Calculated properties

interstitial B at the Σ3 (112)[1-10] symmetric tilt grain boundary in L12 Al3Sc, with 0.61 solute atoms per square nanometre by r²SCAN (remark: not checked against measurements) → segregation energy from the same sort of site in bulk Al3Sc (negative if bound) (most stable site) -1.20 eV
carbon-doped oxide (SiCOH) with one CH3 per Si (amorphous Si22C22O33H66 model), one NO molecule, TS geometry at one supercell's bottleneck, centred 1.61 Å from the nearest atom of the empty host, with a closest O–H contact of 2.47 Å by r2SCAN+rVV10 (remark: the glass is a bond-switching model; the search can miss sites where the gas takes an electron or reacts; what the saddle joins is unconfirmed; a lower path may be missing; the top is approximate, as no saddle converged) → Bader charge of the molecule -0.03 e, share of the free molecule's spin that stays on it 0.97, bond length in the molecule 1.166 Å, largest displacement of an atom of the glass 1.40 Å, strain energy of the glass 0.27 eV
4H-carborundum, Pd_Si, polytype 4H, site Si_h, q = +2, N_def = 1E20 cm^-3, carrier scattering excluded by r2SCAN + T-matrix and Boltzmann transport (remark: this method missed its lab check on dopants that give free carriers; the defect's scattering is probably a little low) → mean phonon-defect scattering rate from the force-constant change alone (2 THz) 0.17 ns⁻¹, mean phonon-defect scattering rate from the force-constant change alone (3 THz) 0.91 ns⁻¹, mean phonon-defect scattering rate from the force-constant change alone (4 THz) 3.2 ns⁻¹, mean phonon-defect scattering rate from the force-constant change alone (6 THz) 31 ns⁻¹, mean phonon-defect scattering rate from the force-constant change alone (8 THz) 140 ns⁻¹, mean phonon-defect scattering rate from the force-constant change alone (12 THz) 78 ns⁻¹
wurtzite aluminium nitride, N_Al, charge +3, Cs symmetry, local vibrational mode: the 2nd highest of 2 by r²SCAN → share of the mode's kinetic energy (on the defect's N) 0.67, share of the mode's kinetic energy (on an N 1.34 Å from the defect's N) 0.10, share of the mode's kinetic energy (on an N 1.39 Å from the defect's N, the higher in share of 2 such) 0.07, share of the mode's kinetic energy (on an N 1.39 Å from the defect's N, the lower in share of 2 such) 0.06, angle of the motion from the c axis (for the defect's N) 90 degrees
polar orthorhombic hafnium dioxide (space group Pca2_1), Sc_Hf-Ti_Hf, charge 0, spin 1/2, about C1 symmetry, nucleus: O with 3 Hf at 2.02 to 2.20 Å, 2.59 Å from the atom with the most spin by DD-PBE0 on HSE06 geometries (remark: a lower, rearranged state exists; the electron may be partly the host's own) → isotropic ¹⁷O hyperfine coupling a -11.8 MHz, axial ¹⁷O hyperfine coupling b (A∥ = a + 2b) -12.5 MHz, quadrupole coupling eQVzz/h of ¹⁷O 1.97 MHz, net spin on the atom (in its Voronoi cell) 0.071 electrons
Al/Cu-terminated η2-CuAl(001) slab (axes b < c < a) with adsorbed atomic P, cell cross-section 1.23 nm^2 by rev-vdW-DF2 (remark: the surface itself rearranges; lies above a mixture of thinner and denser layers in rev-vdW-DF2) → work function (7.3 per nm²) 5.14 eV, mean Bader charge per adsorbate (7.3 per nm²) -1.18 e, work function (8.1 per nm²) 5.38 eV, mean Bader charge per adsorbate (8.1 per nm²) -1.03 e
abstraction reaction Al(CH3)2Cl + O → Al(CH2)(CH3)Cl + OH in the gas phase by ωB97M-V//ωB97X-D3(BJ) → Eckart tunneling factor at the highest transition state (100 °C) 1, Eckart tunneling factor at the highest transition state (200 °C) 1, Eckart tunneling factor at the highest transition state (300 °C) 1, Eckart tunneling factor at the highest transition state (400 °C) 1
the third intermediate in the aqueous cleavage of the Ge-N bond of GeF3-NH2 (a cluster model of the oxidised surface of a nitride of Ge) by water, 3 further explicit waters, in pure water, associative path; at this point: adduct by ωB97M-V/SMD//B3LYP-D4 → Ge-N Wiberg bond order (bond to the leaving group) 0.58, intrinsic atomic orbital charge on the central Ge 1.85 e, intrinsic atomic orbital charge on the leaving N -0.76 e, Ge-O Wiberg bond order (new bond) 0.83
sphalerite-type cadmium(II) telluride, Ta_Cd by DD-RSH-CAM (remark: spin-orbit coupling matters here, and is left out; less sure for a partly filled d or f shell) → transition level above valence band (+2/+1) 0.48 eV, transition level below conduction band (+2/+1) 1.48 eV, transition level above valence band (+1/0) 1.93 eV, transition level below conduction band (+1/0) 0.04 eV
a rearranged form of bare C54-TiSi2(001), after adsorbing 11.5 O per nm², 1.57 nm² cell by RPBE//r2SCAN+rVV10 (remark: a rebuilt layer, which a real surface needn't reach; r2SCAN+rVV10's magnetism here may be an artefact) → work function 4.30 eV, change in work function from the unmodified surface 0.00 eV
hydrogen interstitial defect in amorphous In-Ga-Zn oxide of metal composition In:Ga:Zn = 3:2:1, structure 5, 174 atoms per cell by HSE06 + transition-state theory with r2SCAN prefactors (remark: a learned potential made the glass; the activation energy is too high, to judge by measurements) → log10 of the diffusivity's Arrhenius prefactor in cm²/s (charge +1, 100 to 400 °C) -2.5
Ta (elemental tantalum) (space group Im-3m), S trapped at a vacancy, exposed to H2S and H2 at 1 bar each, equilibrium vacancy population, compound formation suppressed by RPBE on rescaled r2SCAN geometries (remark: not checked against measurements) → log10 of the solubility in S atoms per host atom (100 °C) -9.5, log10 of the solubility in S atoms per host atom (400 °C) -5.9, log10 of the solubility in S atoms per host atom (800 °C) -4.1